According to DFT-r2SCAN, tetragonal ordered CsNa0.5Li0.5Te in P-4m2, no. 115 has a bulk modulus of 17 GPa.
At the PET-MAD-S 1.6 (machine-learned potential) level, V3Pd6Cu2Ag in Cmmm shows a bulk modulus of 146 GPa.
At the PET-MAD-S 1.6 (machine-learned potential) level, trigonal BMg2 in P-3m1, no. 164 shows a bulk modulus of 60 GPa.
At the MACE-MPA-0 (machine-learned potential) level, orthorhombic Pd4Si in Fdd2, no. 43 shows a bulk modulus of 127 GPa. As measured, Pd4Si (amorphous) has a bulk modulus of 178.5 GPa.
At the SevenNet-0 (machine-learned potential) level, tetragonal InLaMgSr in P4mm, no. 99 shows a bulk modulus of 33 GPa.
According to DFT-PBEsol, hexagonal C3Hf2SiW2 in P63/mmc, no. 194 has a bulk modulus of 248 GPa.
According to r2SCAN+D3(BJ), monoclinic Be3S2Se in C2/m, no. 12 has a bulk modulus of 41 GPa.
At the PET-OMat-S (machine-learned potential) level, MgCo4Ga3 in R-3m shows a bulk modulus of 155 GPa.